1. zirconium niobium oxide (ZrNbO₄) [C2/m, monoclinic]: r2SCAN meta-GGA formation energy -3.16 eV/atom
2. GaVO4 [C2/m], (001) surface, 18.6 Å film: optB88-vdW ionization energy 7.16 eV